Calculated properties

Compound & Space group & System & Method & Remark & Result \\
\hline
Si(100)-(2×1), with one H on each dimer atom & - & band of the Si-H stretch of SiH bonded to three Si (6 modes per cell) at the reacting site before the step Si-H* + Ru(EtCp)(dmpd) → Si-Ru(EtCp)* + Hdmpd (dmpd = 2,4-dimethylpentadienyl), 1.2 nm² cell & r2SCAN+rVV10 & not checked against measurements & infrared band strength per cell for out-of-plane polarisation 110 km/mol \\
a Si dangling bond (backed by one Ge, one O and one Si) near the interface of HfO2/SiO2 on Si0.5Ge0.5(001) strained to Si & - & 0.4 Å into the Si0.5Ge0.5 from interface 4, the lower (001) face of Si0.5Ge0.5 against SiO2, total charge 0, reaction: Si-H + H2O → Si-OH + H2 & r2SCAN+rVV10 & one path at one site in one model; the products have a lower arrangement; not checked against measurements & reverse reaction barrier 1.43 eV; energy difference between final and initial states, E$_f$ − E$_i$ 0.98 eV \\
ordered Hf$_{0.5}$Zr$_{0.5}$O$_2$ & #7 & Rh$_\text{Hf}$, net spin 1 μB at charge -2 and 0 μB at charge -3, in a metastable form at charge -3 & r2SCAN & a lower electronic state was found; the host also self-traps holes; such barriers missed their lab check, and real ones can be far lower & activation barrier for capture of a hole at charge -3, Marcus model 1.29 eV \\
h-boron nitride & - & V$_\text{B}$, at the measured lattice, charge 0, spin 1/2, about C2v symmetry, nucleus: B with 3 N at 1.44 to 1.45 Å, 3.72 Å from the atom with the most spin, mean of 2 alike & HSE06 & may be spin-contaminated; in a test radical the isotropic part was over 25% off the all-electron value & boron-11 hyperfine tensor eigenvalue closest to zero 7.03 MHz; intermediate-magnitude principal value of A(¹¹B) 7.55 MHz; ¹¹B principal hyperfine component A$_{zz}$ (largest in magnitude) 11.4 MHz; core-polarization contribution to the ¹¹B isotropic hyperfine coupling constant -0.62 MHz \\
gas-phase protolysis YCp3 + HI → YCp2I + CpH & - & - & transition-state theory with Eckart tunneling on PBE0-D3(BJ)//ωB97X-D3(BJ) & the same calculation in ωB97M-V missed its lab check on rates & log10 rate constant (cm3 molecule-1 s-1, 100 °C, high-P limit) -11.7; log10 rate constant (cm3 molecule-1 s-1, 200 °C, high-P limit) -12.0; log10 rate constant (cm3 molecule-1 s-1, 300 °C, high-P limit) -12.2; log10 rate constant (cm3 molecule-1 s-1, 400 °C, high-P limit) -12.3 \\
hydroxylated monoclinic HfO2(001), with 7.6 bridging OH per nm² & - & F atom (in C5HF6O2; bonded to C; one of 6 alike) of reacted hexafluoroacetylacetone (enol) (split into C5HF6O2 (on Hf) and H (on O)), coverage 0.95 per nm² & r2SCAN ΔSCF on r2SCAN+rVV10 geometries & its lab check passed, but had no case like this; other products may be lower & F 1s binding energy (referenced to the vacuum level of the adsorbate-free surface, calibrated to one measured line) 693.22 eV \\
gaseous BH2 & - & name: boron dihydride & binary-encounter-Bethe (BEB) theory on G0W0 levels//ωB97X-D3(BJ) & not checked against measurements & total ionisation cross section σ$_{ion}$ for 10 eV electrons 0.0981 Å²; total ionisation cross section σ$_{ion}$ for 12 eV electrons 0.313 Å²; total ionisation cross section σ$_{ion}$ for 15 eV electrons 0.656 Å²; total ionisation cross section σ$_{ion}$ for 20 eV electrons 1.39 Å²; total ionisation cross section σ$_{ion}$ for 30 eV electrons 2.42 Å²; total ionisation cross section σ$_{ion}$ for 50 eV electrons 3.05 Å² \\
a-Al$_2$O$_3$-coated a-In$_3$GaZn$_2$O$_8$ & - & O vacancy with added H (charge +1; 0.8 Å into the amorphous In3GaZn2O8 from the interface; nearest its centre are H at 0.0 Å, Al at 1.7 Å and In at 2.0 Å) in a stack & PBEsol on HSE06 geometries & atoms' shifts narrowly missed their lab check; one small model of the interface & defect-induced initial-state Al 2p core-level shift for one atom 1.7 Å from the defect center 0.67 eV; defect-induced initial-state In 3d core-level shift for one atom 2.0 Å from the defect center 0.56 eV; defect-induced O 1s core-level binding energy shift (initial-state approximation, single atom at 2.7 Å from the defect centre, lower-valued of 2 groups there) 0.24 eV; defect-induced initial-state O 1s binding-energy shift for one atom 2.7 Å from the defect center (higher-valued of 2 site types at that distance) 0.66 eV; defect-induced O 1s core-level binding energy shift (initial-state approximation, single atom at 2.8 Å from the defect centre, lower-valued of 2 groups there) 0.17 eV; defect-induced initial-state O 1s binding-energy shift for one atom 2.8 Å from the defect center (higher-valued of 2 site types at that distance) 0.35 eV \\